Computed values

Task: estimate the PET-MAD-S 1.6 (machine-learned potential) result for the (11-20) surface of In2AlNAs2 (P3m1) (5.9 Å film).
Answer: surface energy 0.7 J/m2